CaNi₄Sn₆(001) surface (space group I-42m, No. 121), film thickness 4.7 Å by DFT-HSE06 => density of states within about 0.2 eV of the Fermi energy 0.399 states/eV per atom
monoclinic WO₃ (space group P2₁/c, No. 14), W-site Zr (ZrW) (site 2 of 2), 1/8 substitution by DFT-r2SCAN (remark: doubtful) => ΔE_sub 1.10 eV
Mn₂IrN(11-20) surface (space group P-6m2, No. 187), film thickness 6.6 Å by DFT-HSE06 => density of states within about 0.2 eV of the Fermi energy 0.329 states/eV per atom, spin polarisation in the vicinity of the Fermi level 27.90 %, largest local magnetic moment (spin contribution) 3.797 Bohr magnetons
Zr₂Ni₃Sn₂(11-20) surface (space group R3m, No. 160), film thickness 4.3 Å by PET-OMat-S (machine-learned potential) => surface energy per unit area 1.41 J m-2
Co₂AlSi₂(10-10) surface (space group P-3m1, No. 164), film thickness 10.1 Å by DFT-PBEsol => density of states within about 0.2 eV of the Fermi energy 0.508 states/eV per atom
Au2Ag3In2 (space group C2/m), (100) surface, 9.6 Å film by OFR2 => work function φ 4.12 eV
Ca₂Sc₂Sb₂P (space group I4/mmm, No. 139), neutral Ca monovacancy (VCa), 35-atom simulation cell, with respect to the elemental phases by MACE-MPA-0 (machine-learned potential) => formation energy E_f 2.01 eV
Y₃ScAg₂ (space group P4/mmm, No. 123) by PET-MAD-S 1.6 (machine-learned potential) => average volume per atom 25.7 Å^3/atom
GaAl₂As₂Sb (space group Imm2, No. 44) by HSE12s => computed E_gap 1.62 eV
Y3Cu4Si4 (space group C2/m), Li substituting for Cu, 1 in 12 by DFT-PBEsol => ΔE_sub 0.18 eV
Sc₂InGaN₄ (space group Pmmm, No. 47) by rev-vdW-DF2 => computed width of the largest electronic gap close to EF 0.229 eV, computed ε(lowest unoccupied) − ε(highest occupied) 0.229 eV
SrLa₂ZrO₆ (space group R3, No. 146), O-site N (NO) (next to 1 Zr), 16.7% N doping by DFT-HSE06 => lattice parameter a 6.021 Å, unit cell dimension c 15.56 Å, mean nearest-neighbor distance dNN of the dopant site 2.213 Å, ΔV_atom/V_atom 2.751 %
RuIrCu(100) surface (space group P4/nmm, No. 129), film thickness 10.7 Å by DFT-r2SCAN => density of states within about 0.2 eV of the Fermi energy 0.896 states/eV per atom
SrMg₅In₂(010) surface (space group Immm, No. 71), film thickness 13.0 Å by DFT-PBEsol => work function φ 3.41 eV
KLiNb₂O₆ (space group R3, No. 146) by DFT-r2SCAN => average volume per atom 12.5 Å^3/atom
MnS₂O₆F₂ (space group P-3, No. 147), 2D form, 2-layer-thick film by HSE06+D3(BJ) => reciprocal of the direction-averaged inverse hole effective mass 2.728 mₑ, largest local magnetic moment (spin contribution) 4.479 Bohr magnetons